{"compound": "amorphous SiO2 with 4.1 OH per nm²", "system": "MoO2Cl2 adsorbed on a full inhibitor layer of pyridine (bound by pyridine → pyridine*; 2.1 per nm²), less one molecule per cell,, 1.45 nm² cell, gas at 10 Pa", "method": "transition-state theory on ωB97M-V//r2SCAN+rVV10", "remark": "not checked against measurements; one patch of a glass that a learned potential made; the slab has a lower form; with estimated vibrations", "log₁₀ of the equilibrium fractional surface coverage of the undissociated molecule at 400 °C, reactions excluded": -6.0}
{"compound": "clean ruthenium (0001) surface", "system": "MoO2Cl2 adsorbed on a full inhibitor layer of 3-hexyne (bound by hexyne → C6H9* + ½ H2; 3.2 per nm²), less one molecule per cell,, in-plane cell area 1.57 nm², pressure of the gas 10 Pa", "method": "transition-state theory on r2SCAN+rVV10", "remark": "not checked against measurements; with estimated vibrations", "log₁₀ of the equilibrium fractional surface coverage of the undissociated molecule at 400 °C, reactions excluded": -9.1}
{"compound": "amorphous Si3N4 surface with 4.3 NH2 nm⁻² and 4.3 NH nm⁻²", "system": "MoCl5 adsorbed on a full inhibitor layer of octylphosphonic acid (bound by OctPO3H2 + NH2* → PC8H18O3* + NH3; 4.3 per nm²), in-plane cell area 1.16 nm², pressure of the gas 10 Pa", "method": "transition-state theory on optB88-vdW//r2SCAN+rVV10", "remark": "not checked against measurements; one patch of a glass that a learned potential made; the slab has a lower form; with estimated vibrations", "log₁₀ of the equilibrium fractional surface coverage of the undissociated molecule at 400 °C, reactions excluded": -8.2}
{"compound": "clean tungsten (110) surface", "system": "tetrakis(dimethylamido)hafnium adsorbed on a full inhibitor layer of trimethoxy(propyl)silane (bound by Si(nPr)(OMe)3 → SiC5H13O2* + CH2O* + ½ H2; 2.0 per nm²), in-plane cell area 1.48 nm², pressure of the gas 10 Pa", "method": "transition-state theory on optB88-vdW//r2SCAN+rVV10", "remark": "not checked against measurements; the inhibitors move aside, over an unknown barrier; with estimated vibrations", "log₁₀ of the equilibrium fractional surface coverage of the undissociated molecule at 250 °C, reactions excluded": -5.5}
{"compound": "TiN(100) (clean surface)", "system": "methanethiol adsorbed, in-plane cell area 1.16 nm², pressure of the gas 10 Pa", "method": "transition-state theory on rev-vdW-DF2//r2SCAN+rVV10", "remark": "not checked against measurements", "log₁₀ of the equilibrium fractional surface coverage of the undissociated molecule at 250 °C, reactions excluded": -5.7}